DFT results

crystal; symmetry; case; theory; remark; γ_surf [J m-2]; expt.
Sn2Sb2Te5; Cm; (010) surface, 9.3 Å film; PBEsol; -; 0.28; -
CoAgAl₄(11-20) slab; R-3m, No. 166; 6.2 Å film; AM05; doubtful: it includes the strain energy of another functional's geometry; 1.44; -
face-centered tetragonal indium(001) slab; -; 13.6 Å film; PBEsol; doubtful: the k-mesh, or the interpolation on it, may be too coarse; 0.49; In (I4/mmm): mean surface energy = 0.674 J/m² (high temperature, near melting point)
WZ gallium arsenide(11-20) slab; -; 8.0 Å film; PW91; -; 0.48; GaAs (zinc-blende, F-43m): surface energy = 0.86 J/m² ((110) face)
ordered PtGe₀.₅Si₀.₅(100) slab; Pmn2₁, No. 31; 9.1 Å film; rSCAN; doubtful: it includes the strain energy of another functional's geometry; 1.36; -
wurtzite indium antimonide(11-20) slab; -; 9.4 Å film; PET-OMat-S (machine-learned potential); -; 0.32; -
BeTiB(11-20) slab; P-6m2, No. 187; 9.8 Å film; PBEsol; doubtful: it includes the strain energy of another functional's geometry; 3.51; -
EuB₆ (europium hexaboride); Pm-3m, No. 221; (110) face, 5.8 Å film; r²SCAN+rVV10; doubtful: it includes the strain energy of another functional's geometry; 3.28; -